Calculated properties

ordered W$_{0.5}$Mo$_{0.5}$S$_{0.5}$Se$_{1.5}$ (space group Pm, #6) | rev-vdW-DF2 | mean atomic volume 19.9 A^3/atom